At the HSE06 on r²SCAN geometries level, a Zn atom (bonded to 4 O; 3.26 Å from the defect) at an O vacancy with one H 4.1 Å away (charge -1; as H on metal; the missing O was bonded to 2 In and 2 Zn; the metals nearest to the vacant site are Zn at 1.6 Å, In at 1.8 Å, In at 2.5 Å, In at 3.1 Å and Zn at 3.3 Å) in amorphous In-Zn-O with In:Zn = 1:1 (remark: such values missed their lab check; a learned potential made the glass; metals trap two of the electrons, and in HSE06 such forms are almost never as stable as charge +1) shows a quadrupole coupling C_Q of ⁶⁷Zn of 19.8 MHz. At the r²SCAN with semicore states level, a Zn atom (bonded to 4 O at 1.94 to 2.05 Å) (the higher in coupling of 2 such) in amorphous Ga-Zn-O with Ga:Zn = 1:5 (pristine structure from quench run 6) (remark: such values missed their lab check; a learned potential made the glass; the sign means little, as η is near 1) shows a quadrupole coupling C_Q of ⁶⁷Zn of 22.3 MHz. According to r²SCAN with semicore states, a Zn atom (bonded to 4 O at 1.95 to 2.13 Å) in amorphous 3:2:1 indium-gallium-zinc oxide (pristine structure from quench run 8) (remark: such values missed their lab check; a learned potential made the glass) has a quadrupole coupling C_Q of ⁶⁷Zn of 28.7 MHz. According to HSE06 on r²SCAN geometries, a Zn atom (bonded to 4 O; 3.62 Å from the defect) at an O vacancy holding one H (charge -1; as H on metal; the missing O was bonded to 1 Ga and 2 Zn; nearest metals Zn at 1.5 Å, Zn at 2.1 Å, Ga at 2.7 Å, Ga at 2.9 Å and Ga at 3.4 Å) in amorphous Ga-Zn-O with Ga:Zn = 1:1 (remark: such values missed their lab check; a learned potential made the glass; metals trap two of the electrons) has a quadrupole coupling C_Q of ⁶⁷Zn of -19.6 MHz. According to r²SCAN, a Zn atom (bonded to 5 O; 3.14 Å from the defect) at interstitial H (charge -1; as H on metal; nearest metals Zn at 1.6 Å, Zn at 1.7 Å, Zn at 2.3 Å, Zn at 2.5 Å and Ga at 2.9 Å) in amorphous Ga-Zn oxide (Ga:Zn = 1:2) (remark: such values missed their lab check; a learned potential made the glass; usually not the lowest form at this charge) has a quadrupole coupling C_Q of ⁶⁷Zn of 14.7 MHz and a field-gradient asymmetry η of 0.53. At the HSE06 on r²SCAN geometries level, a Zn atom (bonded to 5 O; to 4 O without the defect; 2.52 Å from the defect) at interstitial H (charge -1; as a hydroxyl; nearest metals Zn at 2.5 Å, Zn at 2.6 Å, Zn at 2.7 Å, Zn at 2.7 Å and Zn at 2.8 Å) in amorphous In-Zn-O with In:Zn = 1:3 (remark: such values missed their lab check; a learned potential made the glass; it may ionize in a larger cell; metals trap two of the electrons, and in HSE06 such forms are almost never as stable as charge +1; includes a lasting rearrangement of the glass) shows a quadrupole coupling C_Q of ⁶⁷Zn of 25.8 MHz. At the LAK on r²SCAN geometries level, a Zn atom (bonded to 4 O at 1.96 to 2.05 Å) in amorphous In-Zn-O with In:Zn = 1:2 (pristine structure from quench run 5) (remark: such values missed their lab check; a learned potential made the glass) shows a quadrupole coupling C_Q of ⁶⁷Zn of -17.4 MHz. At the LAK on r²SCAN geometries level, a Zn atom (bonded to 4 O; 3.94 Å from the defect) at an O vacancy (charge 0; the missing O was bonded to 2 In and 1 Zn; nearest metals In at 1.7 Å, In at 2.2 Å, Zn at 2.4 Å, In at 3.0 Å and In at 3.1 Å) in amorphous In-Ga-Zn oxide (In:Ga:Zn = 2:1:3) (remark: such values missed their lab check; a learned potential made the glass) shows a quadrupole coupling C_Q of ⁶⁷Zn of -13.8 MHz. According to HSE06 on r²SCAN geometries, a Zn atom (bonded to 3 O; to 4 O without the defect; 1.90 Å from the defect) at an O vacancy with one H 2.2 Å away (charge -1; as H on metal; the missing O was bonded to 4 Zn; the metals nearest to the vacant site are Zn at 1.6 Å, Zn at 1.6 Å, Zn at 1.9 Å, Zn at 2.3 Å and Zn at 3.4 Å) in amorphous In-Zn-O with In:Zn = 1:5 (remark: such values missed their lab check; a learned potential made the glass; it may ionize in a larger cell; metals trap two of the electrons, and in HSE06 such forms are almost never as stable as charge +1; the sign means little, as η is near 1) has a quadrupole coupling C_Q of ⁶⁷Zn of 21.7 MHz. At the HSE06 on r²SCAN geometries level, a Zn atom (bonded to 4 O; 3.63 Å from the defect) at an O vacancy with one H 2.9 Å away (charge -1; as H on metal; the missing O was bonded to 4 Zn; the metals nearest to the vacant site are Zn at 1.1 Å, Zn at 1.6 Å, Zn at 2.2 Å, Zn at 3.2 Å and Zn at 3.3 Å) in amorphous 1:1:4 indium-gallium-zinc oxide (remark: such values missed their lab check; a learned potential made the glass; metals trap two of the electrons, and in HSE06 such forms are almost never as stable as charge +1; includes a lasting rearrangement of the glass) shows a quadrupole coupling C_Q of ⁶⁷Zn of -21.7 MHz. According to LAK on r²SCAN geometries, a Zn atom (bonded to 4 O at 1.91 to 2.01 Å) in amorphous 2:1:2 indium-gallium-zinc oxide (pristine structure from quench run 7) (remark: such values missed their lab check; a learned potential made the glass) has a quadrupole coupling C_Q of ⁶⁷Zn of 12.2 MHz. According to LAK on r²SCAN geometries, a Zn atom (bonded to 4 O; 3.72 Å from the defect) at interstitial H (charge +1; as a hydroxyl; nearest metals In at 2.6 Å, Zn at 2.7 Å, In at 2.8 Å, Zn at 2.9 Å and In at 3.0 Å) in amorphous In-Ga-Zn oxide (In:Ga:Zn = 1:2:1) (remark: such values missed their lab check; a learned potential made the glass) has a quadrupole coupling C_Q of ⁶⁷Zn of 21.1 MHz.